Calculated properties

rhombohedral Zn$_{2}$InGa$_{3}$O$_{8}$ (R$\bar{3}$m); SevenNet-0 (machine-learned potential); elastic constant C$_{44}$: 52.54 GPa; Hill-averaged Poisson ratio: 0.333; aggregate compressional wave velocity V$_{P}$: 6.284 km s⁻¹; polycrystalline transverse sound velocity: 3.143 km s⁻¹; Debye temperature Θ$_{D}$ from the average sound velocity: 465.9 K